Crystal & Symmetry & Case & Functional & Remark & Result \\
\hline
Y-Ru-Ir-Ga compound Y2RuIrGa & Imm2 & (010) surface plane, outermost layer Y, subsurface RuIrGa & r2SCAN meta-GGA & - & outer atoms move out from slab middle (Y) -0.25 Å \\
copper indium aluminum sulfide Cu2InAlS4 & I-4 & tin-for-indium substitution & HSE06 hybrid DFT & - & transition level above valence band (+1/0) 1.35 eV; transition level below conduction band (+1/0) 0.71 eV; transition level above valence band (0/-1) 1.63 eV; transition level below conduction band (0/-1) 0.44 eV \\
Gd-Cu-In compound Gd2Cu2In & P4/mbm & (100) surface plane, outermost layer Gd, subsurface Cu & r2SCAN meta-GGA & - & moment within spheres of topmost atoms (Gd) 7.22 μB \\
mercury cadmium telluride HgCdTe2 & P-4m2 & tellurium on the cadmium site, in the growth that favours it most & r2SCAN+rVV10 with HSE06 band edges & further charges may be stable & formation energy with Fermi level at valence band top (charge +2) 0.93 eV; formation energy with Fermi level at valence band top (charge +1) 1.05 eV; formation energy with Fermi level at valence band top (charge 0) 1.36 eV \\
half-Heusler TbNiSb & F-43m & (110) surface, ending in TbNiSb over TbNiSb, from the bulk band edges & HSE06 hybrid DFT & 4f levels left out & ionization potential 3.7 eV \\
molybdenum sulfoselenide & P-3m1 & sulfur-site vacancy & HSE06 hybrid DFT & - & transition level above valence band (0/-1) 0.92 eV; transition level below conduction band (0/-1) 0.35 eV \\
antifluorite disodium selenide & Fm-3m & interstitial copper, in the growth that favours it most & r2SCAN+rVV10 with HSE06 band edges & further charges may be stable & formation energy with Fermi level at valence band top (charge +2) -0.25 eV; formation energy with Fermi level at valence band top (charge +1) 0.24 eV; formation energy with Fermi level at valence band top (charge -1) 5.60 eV \\
spinel cobalt rhodium oxide & - & - & r2SCAN+U & - & energy of formation -1.1 eV per atom \\
diamond (carbon) & - & defect pair of interstitial hydrogen and substitutional magnesium & HSE06 hybrid DFT & - & transition level above valence band (+1/0) 1.19 eV; transition level below conduction band (+1/0) 4.11 eV; transition level above valence band (0/-1) 2.01 eV; transition level below conduction band (0/-1) 3.30 eV \\
wurtzite GaN & P63mc & As on N's site next to As on N's site & r2SCAN meta-GGA & - & transition level above valence band (+2/+1) 0.52 eV; transition level above valence band (+1/0) 0.77 eV \\
C54 TiSi2 & Fddd & (001) surface, ending in TiSi2 over TiSi2 & r2SCAN meta-GGA & - & tensile surface stress averaged over directions 3.1 N/m \\
alpha-Al2O3 & R-3c & Ga on Al's site next to interstitial O & HSE06 hybrid DFT & the host may rearrange around Ga_Al–O_i(+2) & transition level above valence band (+2/+1) 0.16 eV; transition level below conduction band (+2/+1) 7.94 eV \\
zinc-blende GeSi & - & interstitial manganese & r2SCAN with HSE06 band edges & - & emission width at 300 K (hole capture at charge 0) 0.20 eV \\
zirconium tin silicide Zr5Sn3Si & P63/mcm & (10-11) surface plane, outermost layer Zr2Si, subsurface Sn & r2SCAN meta-GGA & - & work function 3.8 eV \\
rubidium zinc hydride Rb2ZnH4 & Pnma & (100) surface plane, outermost layer Rb, subsurface H & r2SCAN meta-GGA & - & surface energy 0.3 J/m² \\
NASICON-type silver zirconium phosphate & - & oxygen-site vacancy, site 36f at 0.02 0.2 0.2, in the growth that favours it most & r2SCAN with HSE06 band edges & further charges may be stable & formation energy with Fermi level in mid gap 3.20 eV \\